Simulation summary

r²SCAN predicts that orthorhombic Ni3B (Pnma, orthorhombic) has a density of 8.48 g/cm³, an energy above competing phases of -13 meV/atom, a cohesive energy of 5.28 eV/atom and a states at Fermi level of 0.65 per eV per atom. When it is measured, the density is 8.17 g/cm³ (298 K).